gaseous Ru(CH3)2Cl2 by PW6B95-D3(BJ)//ωB97X-D3(BJ) -> singlet–triplet splitting E(S) − E(T) 13.0 kJ mol⁻¹